We ran r²SCAN on an O atom (bonded to 2 Ga and 2 Zn at 1.87 to 2.26 Å) in low-density a-InGaZnO₄ model with ρ = 5.53 g·cm⁻³ (defect-free, melt-quenched sample 5) (remark: such values missed their lab check; a learned potential made the glass) and found that its oxygen-17 quadrupolar coupling C_Q is -3.60 MHz and its electric field gradient asymmetry parameter is 0.60.